compound, symmetry, system, method, remark, result
Ni2Si, Pnma, "Ti migration by the interstitial mechanism, axes b < a < c", RPBE on r2SCAN geometries, "not checked against measurements; the whole cell distorts, so it may depend on the cell's size", energy barrier for migration parallel to [010] 1.35 eV; migration energy for three-dimensional diffusion 1.81 eV; dissolution energy of Ti at the rate-limiting saddle point (reference: bulk titanium) 3.83 eV
TaN, P-62m, "Zn migration by the vacancy mechanism, on Ta's site, paired with a vacancy of Ta", optB86b-vdW on r2SCAN geometries, not checked against measurements; activation energies built on it missed their lab check, "in-plane migration barrier, (001) plane 3.87 eV; upper bound on the barrier to 3D long-range migration, E_m 4.76 eV; E_saddle,max (solute hops) − E_min (solute–vacancy pair) 3.87 eV"
Ti2AlC, No. 194, migration of the Ge interstitial, r2SCAN meta-GGA, not checked against measurements, "in-plane migration barrier, (001) plane 0.12 eV; upper bound on the barrier to 3D long-range migration, E_m 7.62 eV; dissolution energy of Ge at the rate-limiting saddle point (reference: bulk germanium) 0.40 eV"
Ta, No. 136, migration of the Ag interstitial, RPBE on r2SCAN geometries, not checked against measurements; a lower path may be missing; activation energies built on it missed their lab check, energy barrier for migration parallel to [001] 1.08 eV; migration energy for three-dimensional diffusion 1.10 eV
TiC, Fm-3m, Sb migration by the interstitial mechanism, optB86b-vdW on r2SCAN geometries, not checked against measurements, "migration energy for three-dimensional diffusion 4.98 eV; dissolution energy of Sb at the rate-limiting saddle point (reference: bulk antimony) 14.25 eV; energy cost of the true interstitial over the most stable form, where it replaces a host atom on its site 3.96 eV; interstitial migration energy E_m along a path that never takes a substitutional site 1.02 eV"
Ti5Si3, No. 193, complex of one Si atom on an Ti site and one Ti vacancy, RPBE, the same calculation in r2SCAN missed its lab check on diffusion in compounds; a lower path may exist; uses lower magnetic states in which it wasn't relaxed; the path runs obliquely to this direction, "migration energy E_m (∥ c) 1.64 eV; activation energy for diffusion along c (formation + migration), stoichiometric crystal at 300 °C 7.31 eV"
Ta2AlC, P63/mmc, Ag migration by the interstitial mechanism, PBEsol on r2SCAN geometries, not checked against measurements, "in-plane migration barrier, (001) plane 0.37 eV; dissolution energy of Ag at the rate-limiting saddle point (reference: bulk silver) 2.43 eV"
Zr, P63/mmc, Ir migration by the interstitial mechanism, RPBE on r2SCAN geometries, not checked against measurements; a lower path may be missing; activation energies built on it missed their lab check, migration energy for three-dimensional diffusion 0.32 eV
alpha-BeO, -, "migration of the Na interstitial, path: the lowest for long-range travel within one plane, charge +1", r2SCAN meta-GGA, not checked against measurements, "migration energy 0.60 eV; pressure derivative of the migration barrier, dE_m/dP 0.2 Å3; strain derivative of the migration barrier for biaxial strain in the (001) plane (tensile positive) 98 meV/%; slope of the hopping barrier versus tensile strain for uniaxial loading along [100] 37 meV/%"
Pt, No. 225, "Zn–vacancy pair moving on the Pt sublattice, path: the lowest for long-range travel", GGA-PBEsol, -, migration energy 1.41 eV
MoC, No. 187, "Cd diffusion by exchange with a vacancy, C-site substitutional–vacancy pair, vacancy also on the C site", RPBE on r2SCAN geometries, not checked against measurements; an upper bound; activation energies built on it missed their lab check, "in-plane migration barrier, (001) plane 2.36 eV; upper bound on the barrier to 3D long-range migration, E_m 4.01 eV; E_saddle,max (solute hops) − E_min (solute–vacancy pair) 1.49 eV"
ZrSi2, No. 63, "migration of the Pt interstitial, lattice parameters ordered b > a > c", RPBE on r2SCAN geometries, not checked against measurements, "in-plane migration barrier, (010) plane 2.42 eV; upper bound on the barrier to 3D long-range migration, E_m 4.79 eV; dissolution energy of Pt at the rate-limiting saddle point (reference: bulk platinum) 1.94 eV"
TiSi2, Fddd, "Re migration by the interstitial mechanism, axes a < b < c", r2SCAN meta-GGA, not checked against measurements, "energy barrier for migration parallel to [1-10] 1.00 eV; migration energy for three-dimensional diffusion 1.08 eV; dissolution energy of Re at the rate-limiting saddle point (reference: bulk rhenium) 3.75 eV; energy cost of the true interstitial over the most stable form, where it replaces a host atom on its site 0.23 eV; interstitial migration energy E_m along a path that never takes a substitutional site 0.77 eV"
diffusion of the pair of substitutional Mg and a vacancy on Al sites in bulk Al3Sc, -, -, RPBE, the same calculation in r2SCAN missed its lab check, E_m 0.95 eV
diffusion of the interstitial H along the coincidence interface of tetragonal MoSi2(110) with β-Si3N4(0001), -, "3:1 surface unit cells, twist angle 29.9°, in-plane strain in Si3N4 of 3.1% and 2.8%", r2SCAN meta-GGA, this method missed its lab check; an idealized interface; some host atoms leave their sites in the lowest form, "migration activation energy E_a,m parallel to [-111] 1.26 eV; migration activation energy in-plane, at right angles to [-111] 1.26 eV; migration barrier along the easiest direction, referenced to bulk 0.90 eV; migration barrier in the easiest direction minus the bulk's, plus the segregation energy -0.87 eV"
diffusion of the interstitial N along the Σ3 (112)[1-10] symmetric tilt grain boundary in CsCl-type RhAl, -, -, r2SCAN meta-GGA, not checked against measurements, "migration activation energy E_a,m parallel to [1-10] 1.54 eV; migration activation energy E_a,m parallel to [11-1] 1.91 eV; migration barrier along the easiest direction, referenced to bulk 1.30 eV; migration barrier in the easiest direction minus the bulk's, plus the segregation energy -0.77 eV"
VN, No. 187, "Sn diffusion by exchange with a vacancy, replacing vanadium, with a vanadium-site vacancy as its partner", r2SCAN meta-GGA, not checked against measurements; a structure wasn't relaxed in its final electronic state; activation energies built on it missed their lab check, "in-plane migration barrier, (001) plane 2.55 eV; upper bound on the barrier to 3D long-range migration, E_m 2.94 eV; E_saddle,max (solute hops) − E_min (solute–vacancy pair) 1.37 eV"
Nb4N3, No. 139, "Ag diffusion by exchange with a vacancy, Nb-site substitutional–vacancy pair, vacancy also on the Nb site", HSE06 on r2SCAN geometries, not checked against measurements; a hybrid on so coarse a k-mesh is unreliable in a metal; activation energies built on it missed their lab check, "in-plane migration barrier, (001) plane 4.12 eV"
diffusion of the Co self-interstitial along the coincidence interface of B20 CoSi(001) with Ti(0001), -, "6:15 surface unit cells, twist angle 0°, in-plane strain in Ti of 3.4% and -0.5%", GGA-PBEsol, the same calculation in r2SCAN missed its lab check; an idealized interface; not relaxed in its magnetic state; the interface was relaxed in a higher electronic state, "migration activation energy E_a,m parallel to [100] 1.57 eV; migration activation energy E_a,m parallel to [010] 1.70 eV; migration barrier along the easiest direction, referenced to bulk 0.28 eV; migration barrier in the easiest direction minus the bulk's, plus the segregation energy -4.80 eV"
diffusion of the Ti vacancy along the Σ3 (111)[1-10] symmetric tilt grain boundary in rock-salt TiN, -, -, GGA-PBEsol, not checked against measurements, "migration activation energy E_a,m parallel to [1-10] 3.39 eV; migration activation energy E_a,m parallel to [11-2] 3.39 eV; migration barrier along the easiest direction, referenced to bulk -0.62 eV; migration barrier in the easiest direction minus the bulk's, plus the segregation energy -0.55 eV"
Ta4N3, No. 139, "migration of the Rh interstitial, vacancy-ordered rock-salt structure", optB86b-vdW on r2SCAN geometries, not checked against measurements, "in-plane migration barrier, (001) plane 3.20 eV; upper bound on the barrier to 3D long-range migration, E_m 4.28 eV; dissolution energy of Rh at the rate-limiting saddle point (reference: bulk rhodium) 7.60 eV"
CoSi2, No. 225, migration of the Pd interstitial, optB86b-vdW on r2SCAN geometries, not checked against measurements; a structure wasn't relaxed in its final electronic state, "migration energy for three-dimensional diffusion 2.66 eV; dissolution energy of Pd at the rate-limiting saddle point (reference: bulk palladium) 2.71 eV; energy cost of the true interstitial over the most stable form, where it replaces a host atom on its site 0.44 eV; interstitial migration energy E_m along a path that never takes a substitutional site 4.00 eV"
IrSi, No. 62, "Co diffusion by exchange with a vacancy, at a Si lattice site with a paired Si vacancy, cell axes ordered b < a < c", PBEsol on r2SCAN geometries, not checked against measurements; an upper bound; activation energies built on it missed their lab check, "energy barrier for migration parallel to [010] 0.61 eV; upper bound on the barrier to 3D long-range migration, E_m 1.70 eV; E_saddle,max (solute hops) − E_min (solute–vacancy pair) 0.33 eV"
Ta2N, No. 162, "Zr diffusion by exchange with a vacancy, Ta-site substitutional–vacancy pair, vacancy also on the Ta site", PBEsol on r2SCAN geometries, not checked against measurements; activation energies built on it missed their lab check, "in-plane migration barrier, (001) plane 3.67 eV; upper bound on the barrier to 3D long-range migration, E_m 4.34 eV; E_saddle,max (solute hops) − E_min (solute–vacancy pair) 3.13 eV"